Simulation summary

* cubic PtAl (100)/tetragonal AgInS2 (110) interface: r2SCAN+rVV10 shortest distance across 2.29 Å, interface dipole -0.75 eV
* β-Ga2O3 (001) covered by YRh: r2SCAN with HSE06 band edges (remark: this method failed its lab check) electron barrier -0.08 eV, hole barrier 4.27 eV
* orthorhombic Si2N2O (100)/cubic Al (111) interface: r2SCAN+rVV10 (remark: this method missed its lab check) static permittivity of the film's bulk crystal along the normal 5.38, electronic permittivity of the film's bulk crystal along the normal 3.03
* Fm-3m Pd(100) on P4/nmm AgLaOS(102): r2SCAN+rVV10 with HSE06 band edges (remark: this method failed a lab check: a barrier's change between two metals on one substrate) electron barrier 1.27 eV, hole barrier 1.12 eV
* orthorhombic WP2 (010)/tetragonal Cu2HgSiTe4 (001) interface: r2SCAN+rVV10 (remark: this method failed a lab check: work of separation) work of separation 0.59 J/m²
* AlGaN2 (0001) covered by NiP3: r2SCAN with HSE06 band edges (remark: this method failed its lab check) electron barrier 1.78 eV, hole barrier 2.40 eV
* AlGaN2 (0001) covered by Ag3Sn: r2SCAN interface energy 1.34 J/m²
* tetragonal TiAl (110)/cubic InSb (100) interface: r2SCAN+rVV10 shortest distance across 2.68 Å, interface dipole -0.28 eV